Computed values

NbC in Fm-3m, dissolved In, rich limits set by the pure elements or spontaneous vacancies, ignoring other compounds by optB86b-vdW on r²SCAN geometries (remark: the same calculation in r2SCAN missed its lab check; this route is in doubt) → equilibrium activation energy Q for diffusion via Nb vacancies in the Nb-rich limit, measured from its lowest-energy site 7.42 eV, equilibrium Ea for C-vacancy-assisted diffusion from the ground-state site, Nb-rich 5.60 eV, equilibrium Ea for Nb-vacancy-assisted diffusion from the ground-state site, C-rich 7.29 eV, equilibrium activation energy Q for diffusion via C vacancies in the C-rich limit, measured from its lowest-energy site 5.97 eV
fluorine-terminated rutile SnO₂(110) at 9.3 F nm⁻², ligand transfer F* + SiHCl(CH3)2 → Cl* + SiHF(CH3)2, which hands Cl to a top Sn atom (originally bonded to 5 O and 1 F), periodic surface cell, 1.29 nm² in area by r²SCAN+rVV10 (remark: sensitive to the slab's thickness) → ΔZPE of activation from the adsorbed state 0.00 eV, ΔZPE of the transition state relative to the separated reactants 0.01 eV, zero-point energy change upon adsorption prior to reaction 0.02 eV, zero-point contribution to the reaction energy with reactants and products both at infinite separation 0.00 eV
GaN, iron-on-gallium substitution paired with a phosphorus-on-nitrogen substitution, charge -1, spin 2, about Cs symmetry, nucleus: P with 3 Ga at 2.20 Å and 1 Fe at 2.25 Å, part of the defect, 2.25 Å from the atom with the most spin by PBEsol on HSE06 geometries → N↑ − N↓ in the atom's Voronoi cell 0.100 electrons
hydrogen-passivated Si(100)-2×1 surface with one H bonded to each dimer Si atom, reaction Si-H* + AlCl3 → Si-Cl* + AlHCl2 (ligand's swap with surface hydrogen), simulation box cross-sectional area: 1.18 nm2 by HSE06-D3(BJ)//r²SCAN+rVV10 (remark: its k-points omit Γ, so the gap may be too wide) → computed band gap of the thin slab before the reaction step (surface states included) 2.12 eV, E_HOMO (slab, vs. vacuum, before reaction) -5.50 eV, slab LUMO energy relative to vacuum before the reaction step -3.38 eV, computed transition-state bandgap of the thin slab with surface states included 2.04 eV, computed electronic gap of the thin slab model with its surface states following the reaction and release of any volatile product 2.10 eV, top of the slab's occupied states referenced to vacuum after the step once any gaseous product has left -5.72 eV
rutile GeO₂ in P4₂/mnm, gallium-on-germanium substitution paired with a silicon-on-germanium substitution, charge -1, C2v symmetry, atom: the defect's Si, with 6 O as neighbours by RPBE at r²SCAN's lattice → highest local vibrational mode (LVM) frequency with only this atom allowed to move 579 cm⁻¹
single Cd atom on suspended single-layer InSe with one V_Se in the top face, adatom binding site reached from the lower side by r²SCAN+rVV10 (remark: this method missed its lab check) → z (mid-plane of the sheet = 0) -5.39 Å
initially bare Al(111), then modified (added Br: 4.8 per nm²), recoil ejection of AlBr from the surface, kick along the outward normal to the group AlBr as a whole with ligands that it shared with its neighbours, which has 7 Al-Al and 1 Br-Al bonds to the surface and whose Al lies 3.38 Å below the highest atom, 0.83 nm² cell at 0 K, one trajectory after a recoil of 3.276 eV by r²SCAN molecular dynamics → instantaneous restoring force experienced by the AlBr moiety at time 249.22 fs 0.21 eV/Å, instantaneous restoring force experienced by the AlBr moiety at time 331.03 fs 0.10 eV/Å, instantaneous restoring force experienced by the AlBr moiety at time 416.74 fs 0.06 eV/Å
CuAu-I ordered InGaAs₂, palladium-on-gallium substitution, spin state with total moment 0 μB for defect charge +1 and 1 μB for defect charge 0 by HSE06 + one-dimensional multiphonon theory (remark: such values missed their lab check badly, and real capture can be far faster) → hole capture cross section by direct multiphonon emission at room temperature for the defect in charge state 0 2.2e-14 cm², hole capture cross section by direct multiphonon emission at 150 K for the defect in charge state 0 4e-14 cm², hole capture cross section by direct multiphonon emission at 450 K for the defect in charge state 0 1.6e-14 cm², direct multiphonon hole capture coefficient at room temperature for the defect in charge state 0 3.9e-07 cm³/s, Ea(σp) near 300 K, q = 0 before capture -0.02 eV